DFT results

Ru(C2H5)* + O* → Ru(CH3CH)* + OH* on Ru(10-11) was studied in rev-vdW-DF2 (remark: this method puts whole depositions too far uphill), where its reaction energy (each species adsorbed separately) equals 0.42 eV. The reaction [C4H9S]* + MoCl5 → Cl* + [C4H9S]MoCl4 at a full inhibitor layer of butanethiol (bound by BuSH + OH* → C4H9S* + H2O; 5.7 per nm²) on wurtzite-type CoO(0001) surface with a bridging OH coverage of 5.7 nm⁻² (model of the native oxide of Co) (1.40 nm² supercell, gas pressure 10 Pa) was studied in transition-state theory on r2SCAN+rVV10 (remark: not checked against measurements; a higher saddle may lie on the way; from a constrained structure, not a true saddle; its electronic state is in doubt; with estimated vibrations), where its Arrhenius activation energy of the reaction from the adsorbed state (400 °C) equals 1.76 eV, its log10 of the prefactor of the reaction from the adsorbed state in s⁻¹ (400 °C) equals 12.4, its log10 of the rate constant of the reaction from the adsorbed state in s⁻¹ (400 °C) equals -0.8 and its log10 of the reaction probability per collision (400 °C) equals -12.9. Within rev-vdW-DF2//r2SCAN+rVV10, the reaction Al(CH3)3(g) → Al(CH3)2* + CH3* (dissociative adsorption; Al(CH3)2 goes to the Al rest atom and CH3 to the Al adatom) at an adatom and the nearest rest atom (bare Al and bare Al) on 2×2 Al-adatom reconstruction of clean AlN(0001) (1.00 nm² supercell) (remark: not checked against measurements) is found to have a reaction energy (from the separated reactants to the product) of -2.40 eV. An N atom (in a molecule with no bond to the surface; bonded to 2 C and Hf; accepting an H bond from O; one of 3 alike) of intact adsorbed HfCp(NMe2)3 on (101)-oriented α-cristobalite SiO2 with a single-silanol surface concentration of 4.9 × 10¹⁴ cm⁻² (adsorbed at a surface density of 0.61 × 10¹⁴ per cm²) was studied in PBEsol ΔSCF on r2SCAN+rVV10 geometries (remark: not checked against measurements), where its core-level N 1s binding-energy shift (relative to N bonded to 2 C and Hf in gaseous HfCp(NMe2)3) equals 0.88 eV. Within r²SCAN, a Zn atom (bonded to 4 O; 2.60 Å from the defect) at interstitial H (charge -1; as a hydroxyl; nearest metals Zn at 2.5 Å, Zn at 2.5 Å, Zn at 2.6 Å, Zn at 2.6 Å and Zn at 3.1 Å) in Ga-Zn-O in the amorphous phase (Ga:Zn at. ratio 1:5) (remark: such values missed their lab check; a learned potential made the glass; metals trap two of the electrons, and in HSE06 such forms are almost never as stable as charge +1; includes a lasting rearrangement of the glass) is found to have a quadrupole coupling C_Q of ⁶⁷Zn of 28.4 MHz and a field-gradient asymmetry η of 0.50. Within ωB97M-V without VV10//ωB97X-D3(BJ), gaseous AsO2F (name: fluorodioxoarsenic) is found to have a dipole moment of 0.61 D. Zn on Si's site next to interstitial Na in diamond cubic Si [Fd-3m] (in its lowest form at each charge) was studied in DD-r2SCAN, where its relaxation volume (charge -1, Fermi level at the valence band top) equals 15.5 Å³, its relaxation volume (charge -1, Fermi level at the conduction band bottom) equals 18.2 Å³, its slope of the formation energy with tensile biaxial strain in the (001) plane (charge -1, Fermi level at the valence band top) equals -121 meV/%, its slope of the formation energy with tensile strain under uniaxial stress along [110] (charge -1, Fermi level at the valence band top, minimum over orientations) equals -59 meV/% and its slope of the formation energy with tensile strain under uniaxial stress along [110] (charge -1, Fermi level at the valence band top, maximum over orientations) equals -55 meV/%. An O atom (bonded to 3 In and 1 Zn; 3.38 Å from the defect) at interstitial H (charge -1; as H on metal; nearest metals Zn at 1.7 Å, In at 1.8 Å, Zn at 3.0 Å, In at 3.2 Å and In at 3.3 Å) in amorphous In-Zn oxide (In:Zn = 2:1) was studied in HSE06 on r2SCAN geometries (remark: such values missed their lab check; a learned potential made the glass; usually not the lowest form at this charge), where its quadrupole coupling C_Q of ¹⁷O equals 3.35 MHz. The complex formed by an interstitial hydrogen atom and phosphorus replacing silicon in beta-trisilicon tetranitride (spin state with total moment 1 μB for defect charge -1 and 0 μB for defect charge -2) was studied in HSE (remark: it has rearranged away from the named sites; one charge is never the lowest (negative U); such energies were too low in their lab check), where its vertical emission energy if radiative (electron capture at charge -1) equals 0.43 eV, its vertical photoionization energy (electron release from charge -2) equals 2.94 eV, its vertical emission energy if radiative (hole capture at charge -2) equals 2.83 eV and its vertical photoionization energy (hole release from charge -1) equals 5.34 eV. the aqueous oxidation of the Ge-Si bond of GeF3-SiH3 (a cluster model of SiGe) by HO2⁻ (3 further explicit waters, etchant at 1 mol/L, multistep oxidation) was studied in ωB97M-V/SMD//B3LYP-D4 (remark: this method missed its lab check; no saddle was found, so a constrained structure stands in for it), where its electronic energy of the first transition state relative to the separated reactants (Si-O forms and Ge-Si breaks) equals -36.2 kJ/mol. Al-doped tetragonal (P42/nmc) Hf0.75Zr0.25O2 with Al on 12.5% of cation sites and compensating vacancies on 3.12% of O sites (fully relaxed, single Hf21Zr7Al4O62 SQS) was studied in r2SCAN+rVV10 (remark: the tetragonal cell is distorted, and is tetragonal only on average), where its effective coordination number of O equals 3.1 and its mean bond length of O equals 2.079 Å. Within DD-RSH-CAM, germanium replacing selenium in 2H-molybdenum(IV) selenide [P6_3/mmc, hexagonal] is found to have an emission width at 300 K (electron capture at charge 0) of 0.19 eV. An O atom (of a hydroxyl; neighbours In at 2.23 Å (which has 5 O), In at 2.28 Å (6 O), In at 2.52 Å (6 O); H at 0.974 Å; 0.97 Å from the defect) at interstitial H (charge +1; as a hydroxyl; nearest metals In at 2.4 Å, In at 2.6 Å, Ga at 2.9 Å, In at 3.0 Å and Ga at 3.1 Å) in InGaZnO4 in the amorphous phase (smeared by 1 eV, energy axis anchored to the peak position measured for ZnO) was studied in r2SCAN with half a core hole (remark: not checked against measurements; a learned potential made the glass), where its peak cross-section of the O K-edge absorption (1st of 2 peaks) equals 1.45 Mb and its peak cross-section of the O K-edge absorption (2nd of 2 peaks) equals 1.03 Mb. Within PBE0-D3(BJ)//ωB97X-D3(BJ), the removal of NH2 from gaseous MoO2(NH2)2 to leave MoO2(NH2) (remark: not checked against measurements) is found to have a bond dissociation energy at 0 K of 3.73 eV. Within scalar-relativistic r2SCAN, an isolated pair of neutral He and Ru atoms (lowest electronic state found, positive if the Ru end is positive) is found to have a dipole moment (1.3 Å apart) of 0.73 D, a dipole moment (1.4 Å apart) of 0.64 D, a dipole moment (1.5 Å apart) of 0.55 D, a dipole moment (1.6 Å apart) of 0.46 D, a dipole moment (1.8 Å apart) of -1.88 D and a dipole moment (2 Å apart) of -1.65 D. vacant O site in amorphous In–Ga–Zn oxide (In:Ga:Zn = 2:3:1) (174-atom cell, configuration 7) was studied in DD-PBE0 + transition-state theory with r2SCAN prefactors (remark: a learned potential made the glass; not checked against measurements; a lower path may be missing), where its log10 of the defect's diffusivity in cm²/s (at 100 °C, Fermi level at the conduction band minimum, with trapping at charge 0) equals -28.2, its log10 of the defect's diffusivity in cm²/s (at 200 °C, Fermi level at the conduction band minimum, with trapping at charge 0) equals -22.5, its log10 of the defect's diffusivity in cm²/s (at 300 °C, Fermi level at the conduction band minimum, with trapping at charge 0) equals -18.7 and its log10 of the defect's diffusivity in cm²/s (at 400 °C, Fermi level at the conduction band minimum, with trapping at charge 0) equals -15.9. Within ωB97M-V//ωB97X-D3(BJ), dissociative ionization of gaseous HfHCl3 into HfHCl2 + Cl⁺ + 2 e⁻ by electron impact (remark: not checked against measurements) is found to have a thermochemical threshold energy at 0 K of 18.39 eV. Within RPBE//rev-vdW-DF2, the reaction Co(tmeda)Cl2* + SiI3* → Co(tmeda)Cl* + SiClI3* on Si-terminated CoSi2(111) (tmeda: tetramethylethylenediamine) (remark: this method puts whole depositions too far uphill) is found to have a reaction energy (each species adsorbed separately) of 0.25 eV. AlH2(CH3)(ads) → AlH(CH3)(ads) + H(ads) on Al-terminated RuAl(100) was studied in harmonic transition-state theory on RPBE//rev-vdW-DF2 (remark: the saddle has no imaginary mode on a rigid slab), where its log10 of the forward rate constant in s⁻¹ (200 °C) equals 2.2, its log10 of the forward rate constant in s⁻¹ (300 °C) equals 4.1, its log10 of the forward rate constant in s⁻¹ (400 °C) equals 5.5, its log10 of the backward rate constant in s⁻¹ (300 °C, per site at unit coverages) equals 10.0 and its log10 of the reaction probability per collision from the gas (300 °C) equals 0.0. the gas-phase dissociative ionization e⁻ + TiCl3(NHMe) → TiCl3⁺ + NHMe + 2 e⁻ was studied in ωB97M-V//ωB97X-D3(BJ) (remark: not checked against measurements), where its thermochemical threshold energy at 0 K equals 12.23 eV. Within rev-vdW-DF2, the reaction RhCp(CO)2* → RhCp(CO)* + CO* on Rh(211) (remark: this method missed its lab check; a lower path, on which other bonds change too, may exist; the barrier may be far too high, as the path may not begin at the reactant's lowest pose; it probably has a faster way to split) is found to have an energy of the transition state relative to the gas-phase reactant of -4.07 eV. Within GGA-PBEsol, Cu/Pd(2 ML)/Mo(110) (single adatom, pseudomorphic film) (remark: not checked against measurements; the adatom is partly embedded, or the surface buckles under it; probably depends on the cell's size; the added element's arrangement is assumed) is found to have a hopping diffusion barrier in the easiest direction of 0.541 eV and a barrier for exchange with a surface atom of 0.935 eV. Within scalar-relativistic ωB97M-V, a neutral F atom interacting with a neutral Fe atom in vacuum (lowest electronic state found, relative to the separated-atom limit) (remark: not checked against measurements) is found to have an interaction energy (0.4 Å apart) of 943.1 eV, an interaction energy (0.45 Å apart) of 654.1 eV, an interaction energy (0.5 Å apart) of 460.0 eV, an interaction energy (0.6 Å apart) of 240.1 eV, an interaction energy (0.7 Å apart) of 134.9 eV and an interaction energy (0.8 Å apart) of 80.40 eV. the reaction Ru(s) + RuO4(g) → 2 RuO2(s) was studied in RPBE//rev-vdW-DF2 (remark: this method missed its lab check, putting depositions too far uphill), where its electronic reaction energy equals -1.54 eV, its reaction free energy with each gas at 1 bar (200 °C) equals -0.41 eV, its reaction free energy with each gas at 1 bar (300 °C) equals -0.18 eV and its reaction free energy with each gas at 1 bar (400 °C) equals 0.04 eV. Within PBEsol on r2SCAN geometries, tantalum impurity atoms dissolved in dimolybdenum nitride [I4_1/amd, tetragonal] (element-rich limits at μi = μi(pure element) or where a vacancy formation energy reaches zero, other compounds neglected) (remark: the same calculation in r2SCAN missed its lab check; the host's order may not be its lowest; the perfect host can distort, which makes this less sure; this route is in doubt) is found to have an equilibrium activation energy of diffusion by Mo vacancies, from its most stable site (Mo-rich) of 3.11 eV and an equilibrium activation energy of diffusion by Mo vacancies, from its most stable site (N-rich) of 2.81 eV. Within HSE06 on r2SCAN geometries, the undissociated screw dislocation in gallium monophosphide [F-43m, cubic] (Burgers vector 1/2⟨110⟩, line along ⟨110⟩, core structure: shuffle set, in the middle of a six-membered ring, dipole array with cores 19 Å apart) (remark: not checked against measurements) is found to have a line energy (core and elastic parts) of 0.947 eV/Å. Within r2SCAN+rVV10, antipolar orthorhombic (Pbca) Hf0.5Zr0.5O2 with N on 6.25% of the anion sites and compensating vacancies on 3.12% of the O sites (stress-free, one quasi-random Hf16Zr16O58N4 cell) is found to have an effective coordination number of N of 3.7 and a mean bond length of N of 2.158 Å. Within PBE0-D3(BJ)//ωB97X-D3(BJ), the gas-phase ligand exchange Mo(CH2CHCH2)Cp(CO)2 + AlH3 → MoHCp(CO)2 + AlH2(CH2CHCH2) (remark: not checked against measurements; one step's saddle wasn't found in DFT) is found to have a transition-state enthalpy at 298 K (relative to the separated reactants, singlet path, step 1 of 2) of 51.1 kJ/mol. Within r2SCAN+rVV10, AlN:Lu (8.33 cat%), layered hexagonal structure with the layers fixed flat (in-plane cell vectors of the wurtzite phase's (0001) plane scaled by -3% biaxial strain, one special quasi-random Al44Lu4N48 cell) is found to have a mean Bader charge of Al of 2.52 e, a mean Bader charge of Lu of 1.89 e and a mean Bader charge of N of -2.47 e. the transition state of the gas-phase abstraction Ni(acac)2 + OH → Ni(CH3C(O)CHC(CH2)O)(acac) + H2O (quartet path; acac: acetylacetonate) was studied in ωB97X-D3(BJ), where its C-H distance (breaking bond) equals 1.29 Å, its C-H Mayer bond order (breaking bond) equals 0.60, its O-H distance (forming bond) equals 1.39 Å and its O-H Mayer bond order (forming bond) equals 0.32. Within r2SCAN+rVV10, a 3-atom Ir cluster on bare bixbyite In2O3(111) (lowest-energy isomer located, incl. any surface reaction) (remark: it reacts with the surface, and a lower structure may well be missing) is found to have a shortest Ir-Ir distance within the cluster of 2.43 Å, a shortest distance to a surface O atom of 1.81 Å, a net Bader charge on the cluster of 0.19 e, a net Hirshfeld spin moment on the cluster of 0.6 μB and an adhesion energy against the free cluster frozen in this shape (positive if bound) of 8.59 eV. the TS of the protolysis MoOCl4(g) + N2H4(g) → MoO(NH2NH)Cl3(g) + HCl(g) (singlet PES) was studied in ωB97X-D3(BJ), where its Mo-Cl distance (breaking bond) equals 2.81 Å, its Mo-Cl Mayer bond order (breaking bond) equals 0.42, its H-N distance (breaking bond) equals 1.34 Å, its H-N Mayer bond order (breaking bond) equals 0.31, its Mo-N distance (forming bond) equals 2.09 Å and its Mo-N Mayer bond order (forming bond) equals 1.36.